Computed values

Cr on Ga's site in InGaZnO4 [P2/m] (Ga and Zn ordered in rows, charge +2, spin 1/2, about Cs symmetry) was studied in HSE, where its N↑ − N↓ summed over all Cr atoms equals 1.04 electrons, its N↑ − N↓ summed over all Ga atoms equals 0.00 electrons, its N↑ − N↓ summed over all In atoms equals 0.01 electrons, its N↑ − N↓ summed over all O atoms equals -0.05 electrons and its N↑ − N↓ summed over all Zn atoms equals 0.00 electrons.

Within r2SCAN on HSE06 geometries, Cr_Hf in monoclinic hafnia (charge +2, spin 1, about C1 symmetry) (remark: a lower, rearranged state exists) is found to have a N↑ − N↓ summed over all Cr atoms of 1.12 electrons, a N↑ − N↓ summed over all Hf atoms of -0.01 electrons and a N↑ − N↓ summed over all O atoms of 0.89 electrons.

Cr_Si in alpha-quartz silica [P3_221, no. 154] (charge -1, spin 3/2, about C2 symmetry) was studied in r2SCAN on HSE06 geometries, where its N↑ − N↓ summed over all Cr atoms equals 2.71 electrons, its N↑ − N↓ summed over all O atoms equals 0.25 electrons and its N↑ − N↓ summed over all Si atoms equals 0.04 electrons.